crystal, space group, system, theory, remark, result
gaseous RuCl3, -, partial pressure 10 Pa in 100 Pa of N₂, unimolecular rate theory on ωB97M-V//PBE0-D3(BJ), this method missed its lab check on main-group rates; spin-orbit coupling is treated only roughly, "log10 of the upper-bound overall first-order rate of one-step unimolecular decomposition in s⁻¹ at 100 °C -18.4; log10 of the upper-bound overall first-order rate of one-step unimolecular decomposition in s⁻¹ at 200 °C -12.1; log10 of the upper-bound overall first-order rate of one-step unimolecular decomposition in s⁻¹ at 300 °C -8.0; log10 of the upper-bound overall first-order rate of one-step unimolecular decomposition in s⁻¹ at 400 °C -5.3; conservative (lower-bound) decomposition temperature, total one-step unimolecular rate of 0.01 s⁻¹ 580 °C"
reaction Ru(acac)* → Ru* + acac* on Ru(10-15), -, acac: acetylacetonate, RPBE//rev-vdW-DF2, this method puts whole depositions too far uphill, reaction energy for separately adsorbed reactants and products -0.24 eV
ZnSe, "F4̄3m, cubic", "coherent (111) twin boundary, twinned by rotation, polarity preserved", r2SCAN, not checked against measurements, planar fault energy 9.2 mJ/m²; unrelaxed fault energy 9.5 mJ/m²
amorphous InGaZnO4 of low density (4.75 g/cm³), -, "O atom (bonded to 1 In and 2 Ga; to 2 In and 2 Ga without the defect; 3.39 Å from the defect) at an O vacancy holding one H (charge -1; as H on metal; the missing O was bonded to 1 In, 1 Ga and 1 Zn; nearest metals In at 2.0 Å, Zn at 2.0 Å, Ga at 2.0 Å, Ga at 3.0 Å and Zn at 3.7 Å)", HSE06 on r2SCAN geometries, "such values missed their lab check; a learned potential made the glass; it may ionize in a larger cell; metals trap two of the electrons, and in HSE06 such forms are almost never as stable as charge +1", C_Q(¹⁷O) 5.01 MHz
ZrF₄ bulk, C2/c, etch reaction ZrF4(s) + 3 HCl(g) → ZrFCl3(g) + 3 HF(g), r2SCAN+rVV10, -, overall energy of reaction per atom etched 3.18 eV
interstitial O at the Σ7 (321)[-111] symmetric tilt grain boundary in bcc W, -, "1 O atom per 0.38 nm² of GB, loaded normal to the GB at 0 K, lateral dimensions fixed, 60-site bicrystal, minimum width 5.5 Å, GB spacing 13 Å, strain relative to the clean bicrystal length, tension positive", RPBE, not fully relaxed, normal stress σ at a strain of 12% 15.0 GPa
gaseous Co(C2H4), -, name: (ethylene)cobalt, r2SCAN-D4//ωB97X-D3(BJ), not checked against measurements; a ground state's spin is unsure, IP_ad 6.41 eV; vertical electron affinity (VEA) 0.47 eV; adiabatic electron affinity 0.51 eV; anion vertical electron detachment energy (VEDE) 0.51 eV
surface reaction Al(N(CH₃)₂)I(ads) → AlI(ads) + N(CH₃)₂(ads) on aluminum-terminated Al₃Ta(110), -, -, harmonic transition-state theory on optB88-vdW//rev-vdW-DF2, the same calculation in rev-vdW-DF2 missed its lab check on barriers; the surface itself rearranges, "log10 of the reverse rate constant in s⁻¹ at 300 °C, per site at unit coverages 8.8"
"P-substituted tetragonal WSi₂(112) (Si-terminated, one Si → P, site depth 0.5 Å)", -, -, rev-vdW-DF2, -, P z-coordinate relative to the top atoms of the clean slab (positive towards vacuum) -0.57 Å; Δr(P) relative to the lattice site 0.06 Å; d_min(P–Si) 2.47 Å; d_min(P–W) 2.54 Å; atoms-in-molecules (AIM) charge of phosphorus -0.74 e; maximum atomic displacement d_max in the host 0.22 Å
gaseous SiH, -, name: silylidyne radical, CCSD(T)//ωB97X-D3(BJ), not checked against measurements, vertical ionization energy 7.91 eV; vertical electron affinity (VEA) 1.23 eV; anion vertical electron detachment energy (VEDE) 1.24 eV
gaseous GaH2(OMe)⁻, -, "doublet, anion of: dihydrido(methoxo)gallium", ωB97X-D3(BJ), -, zero-point energy EZP 1.430 eV; min. harmonic vib. freq. 100 cm-1; highest harmonic frequency ω_max 2971 cm-1
a-HfO₂ slab with 6.7 surface OH per nm², -, "reaction Ru(tmm)(CO)3 → Ru(tmm)(CO)2* + CO (Ru(tmm)(CO)3 = tricarbonyl(trimethylenemethane)ruthenium) at a full inhibitor layer of (dimethylamino)trimethylsilane (bound by SiMe3(NMe2) + H* → SiC3H9* + C2H7N; 2.5 per nm²), supercell area of 1.19 nm²", HSE06-D3(BJ)//r2SCAN+rVV10, not checked against measurements; one patch of a glass that a learned potential made, "reaction energy to the adsorbed products, relative to the separated reactants 1.67 eV"
α-AlF₃(011̄2) decorated with a single added AlF₃ unit, -, "ligand transfer F* + SiBr4 → Br* + SiFBr3, which hands Br to the added Al atom (originally bonded to 5 F), cell area 1.92 nm²", RPBE//r2SCAN+rVV10, not checked against measurements; the product has a lower form, "net reaction energy including product desorption, relative to the separated reactants -0.13 eV; reaction energy of the product desorption step -0.63 eV"
"1,3-diisopropyltriazene adsorbed on α-cristobalite SiO2(101) with 4.9 single silanols per nm²", -, "non-dissociative adsorption, θ = 0.61 nm⁻²", rev-vdW-DF2//r2SCAN+rVV10, the same calculation in r2SCAN+rVV10 missed its lab check, binding energy to the surface (negative if bound) -0.99 eV
an interstitial N2 molecule in amorphous In-Ga-Zn oxide (In:Ga:Zn = 5:1:6), -, "at a site beside a void where it rests at charge 0 as an N2 molecule, with N bonded to no metal, and N bonded to Zn at 2.46 Å, Fermi level at the conduction band minimum, against N2 gas", r2SCAN, a learned potential made the glass; not checked against measurements; without dispersion; one site in one model; includes a lasting rearrangement of the glass, formation energy in charge state 0 1.13 eV
transfer of the cyclo-CH₂CH₂CHCHCH₂CHCHCH ligand from the Rh adatom of Rh(cyclo-CH₂CH₂CHCHCH₂CHCHCH)* to the Rh(111) surface, -, -, harmonic transition-state theory on rev-vdW-DF2, this method missed its lab check on barriers; a much lower path may exist; DFT didn't follow the whole path, "log10 of the forward rate constant in s⁻¹ at 200 °C 1.4; log10 of the forward rate constant in s⁻¹ at 300 °C 3.3; log10 of the forward rate constant in s⁻¹ at 400 °C 4.5; log10 of the reverse rate constant in s⁻¹ at 300 °C, per site at unit coverages 5.0"
silicon dangling bond back-bonded to one silicon and two germanium atoms near the interface of HfO₂/SiO₂ on Si₀.₇₅Ge₀.₂₅(001) biaxially strained to match silicon, -, "0.6 Å into the Si0.75Ge0.25 from interface 4, the lower (001) face of Si0.75Ge0.25 against SiO2, total charge 0, reaction: Si-H + HF → Si-F + H2", HISS, one path at one site in one model; not checked against measurements, E(initial) w.r.t. isolated passivated site (q = 0) + gas-phase HF -0.02 eV; ΔETS relative to a lone neutral passivated DB and HF gas 1.84 eV; total-energy change from separated reactants to separated products -0.67 eV
free-standing (001) slab of polar orthorhombic (Pca21) ZrO₂ with 6 cation layers, -, "polarization along c, 1 F⁻ adsorbed on the positive surface and 1 O replaced by F on the negative surface per 27 Å² cell", r2SCAN on r2SCAN+rVV10 geometries, not checked against measurements, "E_surf (mean of both faces, relative to the crystal and free HF and H2O at 0 K) 0.99 J/m²; relative energy (references: monoclinic P21/c bulk, free HF and free H₂O, 0 K) 325.4 meV per cation; total energy of the corresponding bulk phase relative to the bulk m-phase (P21/c) 50.0 meV per cation; vacuum-level shift on going from the negatively to the positively polarised face -1.08 eV"
reaction cyclo[CH2CHCHCHCHCH]* → C6H6* + H* on Si-terminated hexagonal MoSi2(10-11), -, -, harmonic transition-state theory on rev-vdW-DF2, this method missed its lab check on barriers, "log10 of the forward rate constant in s⁻¹ at 200 °C 6.1; log10 of the forward rate constant in s⁻¹ at 300 °C 7.6; log10 of the forward rate constant in s⁻¹ at 400 °C 8.7; log10 of the reverse rate constant in s⁻¹ at 300 °C, per site at unit coverages 0.8"
SiCl₂CH₂CHCH₂ on the Co/Si-terminated (110) surface of CoSi₂, -, -, r2SCAN+rVV10//rev-vdW-DF2, the same calculation in rev-vdW-DF2 missed its lab check, formation energy w.r.t. CH₄(g) + SiH₄(g) + HCl(g) + H₂(g) -0.78 eV
wurtzite Al₀.₆₇Sc₀.₃₃N containing 16.7 at.% lanthanum relative to total cations, -, "biaxially strained (+2%) (0001) film, single Al₂₄Sc₁₆La₈N₄₈ SQS, coherent polarization reversal through the layered hexagonal phase", PBEsol, the same calculation in r2SCAN+rVV10 missed its lab check; real films switch at far lower fields, "forward intrinsic coercive field (maximum-slope estimate from the switching path) 15.5 MV/cm; intrinsic coercive field for backward switching, from the steepest slope of the energy path 18.0 MV/cm"
the gas-phase dissociative ionization e⁻ + SnH3(OMe) → SnH3 + OCH3⁺ (rearranged) + 2 e⁻, -, -, B2GP-PLYP-D3(BJ)//ωB97X-D3(BJ), not checked against measurements, 0 K thermochemical threshold energy 10.48 eV
amorphous Al2O3 with 7.2 OH per nm², -, "surface O atom (bonded to 3 Al; accepting an H bond from O; 2.9 Å below the adsorbate-free surface's top heavy atom) beside reacted SiCl2 (turned into Cl2HOSi (with OH from the slab, on Al)), coverage 0.90 per nm²", PBEsol ΔSCF on r2SCAN+rVV10 geometries, "its lab check passed, but had no case like this; one small patch, and a learned potential made the glass; the surface is metastable, as it has a lower form; other products may be lower", O 1s XPS binding energy referred to the vacuum level of the surface before adsorption and calibrated to a single measured peak 535.90 eV; O 1s chemical shift referenced to the substrate's own O 1s line -0.14 eV
"HfBr₄ on mixed F/NH-terminated β-Si₃N₄(0001), 6.0 F and 6.0 NH per nm²", -, "non-dissociative adsorption, θ = 0.67 nm⁻²", r2SCAN+rVV10, -, "adsorbate charge state from Bader charge analysis (net charge, electron gain negative) 0.06 e; vacuum level shift upon adsorption 0.39 eV"
NiF₂ on (010)-oriented NiSi with a mixed Ni/Si terminating layer (crystal axes chosen so that b < a < c), -, -, detailed balance with unit sticking on rev-vdW-DF2, "this method missed its lab check on binding energies; some starts fell apart, so it may be short-lived", log10 of the desorption rate constant in s⁻¹ at 200 °C -17.5; log10 of the desorption rate constant in s⁻¹ at 300 °C -11.5; log10 of the desorption rate constant in s⁻¹ at 400 °C -7.4
aqueous [Ru(C₇H₄O₃)(H₂O)₄]⁺ ion, -, "octahedral, doublet, ligand bound by 1 carboxyl O and 1 phenolic O; ligand, in any protonation state: salicylate", B3LYP-D4/C-PCM with no outer waters, -, highest normal-mode frequency (harmonic) 3800 cm-1
"Al(CH₃CH(CH₂)CH₃)(Cp)_ads → Al(Cp)_ads + CH₃CH(CH₂)CH₃_ads on CoAl(110) (Al/Co termination, Cp = cyclopentadienyl)", -, -, rev-vdW-DF2, a much lower path may exist, "length of the breaking Al-C bond in the transition state 2.39 Å; imaginary frequency of the transition state (magnitude, rigid slab) 145 cm-1; net Bader charge of the adsorbate at the transition state 0.48 e; zero-point energy correction to the forward activation energy -0.02 eV"
gaseous SiCl2(OMe), -, name: dichloro(methoxo)silicon, ωB97X-D3(BJ), -, zero-point energy EZP 1.263 eV; min. harmonic vib. freq. 64 cm-1; highest harmonic frequency ω_max 3162 cm-1
entrance-channel complex of the gas-phase AlH(CH₃)₂ + SiH₂Cl₂ → Al(CH₃)₂Cl + SiH₃Cl exchange reaction, -, singlet spin state, ωB97M-V//ωB97X-D3(BJ), not checked against measurements, enthalpy at 298 K with respect to the infinitely separated reactants -30.6 kJ/mol
interstitial H in amorphous In-Ga-Zn-O with an In:Ga:Zn atomic ratio of 1:2:1, -, "charge state q = +1, hydroxyl with r(O–Ga) = 1.89, 1.97 Å and r(H···O) = 1.85 Å to the next O", r2SCAN, a learned potential made the glass; this method's wavenumbers just missed their lab check, harmonic O–H bond-stretching wavenumber 3374 cm-1; O–H bond length 0.984 Å; net charge on H by Bader partitioning 0.61 e
product complex of the gas-phase silylation Ru(EtCp)(dmpd) + SiH4 → Ru(EtCp)(SiH3) + Hdmpd, -, "singlet; Hdmpd: 2,4-dimethyl-1,3-pentadiene, dmpd: 2,4-dimethylpentadienyl", r2SCAN-D4//ωB97X-D3(BJ), not checked against measurements, enthalpy at 298 K with respect to the infinitely separated reactants -67.7 kJ/mol
amorphous phase of In-Ga-Zn-O with 2:1:2 cation stoichiometry, -, "Zn atom (bonded to 5 O; to 4 O without the defect; 2.52 Å from the defect) at interstitial H (charge -1; as a hydroxyl; nearest metals Zn at 2.5 Å, In at 2.7 Å, Ga at 2.7 Å, Ga at 2.9 Å and Ga at 3.0 Å)", LAK on r2SCAN geometries, "such values missed their lab check; a learned potential made the glass; it may ionize in a larger cell; metals trap two of the electrons, and in HSE06 such forms are almost never as stable as charge +1; includes a lasting rearrangement of the glass", ⁶⁷Zn quadrupolar coupling constant C_Q -16.8 MHz